DFT results

1. GaCuS2 (space group Cm): DFT-r2SCAN energy change ΔE on giving off solid S 1.25 eV/atom, weight loss as sulfur in the first decomposition step 21.7 %
2. Ag4Rb2S3 (space group C2/m): DFT-r2SCAN energy change ΔE on giving off solid S 0.65 eV/atom, weight loss as sulfur in the first decomposition step 4.6 %